Calculated properties

IrLi2Si3 (P6_3/mmc, No. 194)
functional: MACE-MPA-0 (machine-learned potential)
lowest optical phonon at the zone centre (negative if imaginary): 72.03 cm⁻¹

TiGe3O8 (P2/m, No. 10), neutral titanium monovacancy, periodic cell with 48 atoms
functional: r2SCAN
remark: doubtful: the moment doesn't fit the electron count, so bands are partly filled on this k-mesh
net spin moment of the cell: 3.889 μB
largest spin moment on one atom: 0.727 μB